Within an independent-particle absorption spectrum (r²SCAN, shifted to HSE06's gap), KGa3 (I-4m2) (gap: HSE06, wavelength: 1550, thickness: 500) (remark: on HSE06's gap) is found to have a refractive index at 1550 nm of 5.89 and a birefringence at 1550 nm of 1.126.